DFT results

| Formula | Space group | System | Method | Remark | Result |
|---|---|---|---|---|---|
| IrO2 | P42/mnm | As substituting for O, 1 in 16 | mBEEF | - | electronic density of states near the Fermi level (within about 0.4 eV) 0.465 states/eV per atom |
| Sn5Si2Ge7 | R3m | neutral Ge vacancy (site 2 of 7), 42-atom cell | HSE06 | doubtful: a label or description may not fit the structure that was computed | electronic density of states near the Fermi level (within about 0.4 eV) 0.164 states/eV per atom |
| Sr$_{2}$IrAuIn$_{4}$ | Amm2, #38 | - | PET-OMat-S (machine-learned potential) | - | ΔE$_{f}$ -0.48 eV/atom |
| ordered Ba$_{0.5}$Ca$_{0.5}$Al$_{2}$O$_{4}$ | Pm, #6 | - | WC | doubtful: it includes the strain energy of another functional's geometry | CaAl$_{2}$O$_{4}$–BaAl$_{2}$O$_{4}$ mixing energy (P21/m endmembers as reference) 36.09 meV atom⁻¹ |
| Cu2Sn3 | P63/mmc | (0001) surface, 18.8 Å film | r²SCAN | - | electronic density of states near the Fermi level (within about 0.2 eV) 0.339 states/eV per atom |
| YCu$_{2}$Ga$_{2}$ | I4/mmm, #139 | neutral $\mathrm{V_{Cu}}$, 25-site supercell, all Δμ = 0 relative to the elemental phases | r2SCAN+SOC | doubtful: it includes the strain energy of another functional's geometry | ΔE$_{f}$ 0.80 eV |
| ScPdSi | P31m, #157 | neutral $\mathrm{Sc_{i}}$, 27-atom supercell | HSE06 | - | electronic density of states near the Fermi level (within about 0.4 eV) 0.305 states/eV per atom |
| TaW$_{5}$Mo$_{4}$ | P4/mmm, #123 | (110) face, slab thickness = 6.7 Å | rev-vdW-DF2 | - | calculated E$_{g}$ 0.00 eV |